DFT results

crystal, symmetry, case, method, remark, ω_max(Γ) [cm⁻¹]
tetragonal CuScTi, "P4/nmm, tetragonal", -, DFT-PBEsol, without LO-TO splitting, 288
tetragonal W2Zr3, "I4/mmm, tetragonal", -, DFT-HSE06, without LO-TO splitting, 223
trigonal AlF4Ga3O4, "P3m1, trigonal", -, HSE06+D3(BJ), without LO-TO splitting, 732
Ba2PtO4, Pbam, -, DFT-HSE06, without LO-TO splitting, 591
orthorhombic CaO6Pb2Pt, "Cmmm, orthorhombic", +4.5% uniaxial strain along [100], DFT-PBEsol, without LO-TO splitting, 592
rhombohedral GaInMg3O6, "R3m, rhombohedral", -, r2SCAN+D3(BJ)-ATM, without LO-TO splitting, 705
tetragonal Ni2Si2Y, "I4/mmm, tetragonal", -1% biaxial strain in the (110) plane, DFT-r2SCAN, without LO-TO splitting, 400
AlB3N3As, R3m, -, DFT-r2SCAN, without LO-TO splitting, 1165
trigonal Al3N2P, "P3m1, trigonal", +4.5% shear strain between [0001] and [11-20], DFT-PBEsol, without LO-TO splitting, 745
orthorhombic Al2Ga3InN6, "Pmm2, orthorhombic", -, PET-OMAD-S+D3(BJ) (machine-learned potential), without LO-TO splitting, 765
tetragonal B2C2Mg, "I4/mcm, tetragonal", -, PET-OMAD-S (machine-learned potential), without LO-TO splitting, 1423
tetragonal InRh2Zn, "P4/mmm, tetragonal", -, DFT-r2SCAN, without LO-TO splitting, 209
orthorhombic Cd2S3SeZn2, "Amm2, orthorhombic", -, DFT-r2SCAN, without LO-TO splitting, 306
orthorhombic Cu4GaLa, "Cmmm, orthorhombic", -, PET-OMAD-S (machine-learned potential), without LO-TO splitting, 224
tetragonal HI2Na, "I4/mcm, tetragonal", -, DFT-r2SCAN, without LO-TO splitting, 756
CrNi2Ag, P4/mmm, at 5 GPa, MACE-MPA-0 (machine-learned potential), without LO-TO splitting, 272
orthorhombic Al5P2Sb3, "Imm2, orthorhombic", -, PET-MAD-S 1.6 (machine-learned potential), without LO-TO splitting, 418
Ta5Pt, Cmmm, -, DFT-r2SCAN, without LO-TO splitting, 186
orthorhombic GeTi, "Immm, orthorhombic", -, DFT-PBEsol, without LO-TO splitting, 304
rhombohedral As4C5, "R3c, rhombohedral", -, r2SCAN+D3(BJ), without LO-TO splitting, 1395
cubic F6InSr, "Fm-3m, cubic", on the lattice of CaInF6, DFT-HSE06, without LO-TO splitting, 566
Na2SnF6, P-31m, -, DFT-r2SCAN, without LO-TO splitting, 572
monoclinic Br2CdO2PbSr, "Cm, monoclinic", -, DFT-r2SCAN, without LO-TO splitting, 512
orthorhombic AuCa, "Cmcm, orthorhombic", -, SevenNet-l3i5 (machine-learned potential), without LO-TO splitting, 174